Calculated properties

Formula, Space group, Case, Theory, Remark, Result
SrCuSi, No. 109, -, AM05, -, formation energy from the elements -0.29 eV atom⁻¹
Sc3Ir2Ga, No. 123, -, vdW-DF3-opt1, doubtful, density of states within about 0.2 eV of the Fermi energy 0.384 states/eV per atom
Si3GeN4, No. 6, -, DFT-r2SCAN, -, volume per atom 13.0 Å³/atom
Cs6Au4BrCl, No. 139, -, rev-vdW-DF2, -, volume per atom 38.9 Å³/atom
orthorhombic SiS2, No. 72, +3% [100] uniaxial strain, HSE06+D3, -, calculated VBM–CBM gap 4.10 eV
Pb2CdS2Se, Cm, +3% biaxial strain in the (001) plane, LC-ωPBE+SOC, -, calculated VBM–CBM gap 4.80 eV
RbKAuAs, P21/m, on the lattice of RbKAgAs, DD-PBE0, -, calculated VBM–CBM gap 1.73 eV
Mg2Cd3Se5, No. 119, -, DFT-PBEsol, without LO-TO splitting, highest-frequency Γ mode without LO–TO splitting 310 cm-1